First-principles data

Q: What does r2SCAN molecular dynamics give for the recoil ejection of CuF from the surface of initially clean Cu(111) with 4.6 F atoms added per nm² (kick along the outward normal to the group CuF as a whole with ligands that it shared with its neighbours, which has 9 Cu-Cu and 2 F-Cu bonds to the surface and whose Cu lies 1.45 Å below the highest atom, 0.66 nm² cell at 0 K, one trajectory after a recoil of 5.387 eV) (remark: may be off, as the trajectory didn't conserve energy well)?
A: The force on the CuF group directed back towards the surface at 155.03 fs is 0.31 eV/Å.